DFT results

Sr3Os2Tc2O12 in C2, No. 5, pair: Os Tc
functional: a learned potential, in random cells that it relaxed and DFT didn't
ordering energy from a machine-learned potential: 3 meV atom⁻¹